Simulation summary

1. alpha-cristobalite SiO$_{2}$ (101) surface carrying 4.9 × 10¹⁴ single silanols/cm², band of the bend of CH bonded to two C and Hf (the 6th highest in wavenumber of 6 such; 3 modes per cell) at the reacting site after the step O-Hf(C5H5)(NMe2)2* → O-HfH(C5H5)(NMe2)* + MeN=CH2 (earlier: HfCp(NMe2)3 binds at O-H and loses NMe2 as HNMe2), cell area 1.6 nm²: r2SCAN+rVV10 (remark: not checked against measurements; the product may have lower forms) out-of-plane IR intensity per cell 63 km/mol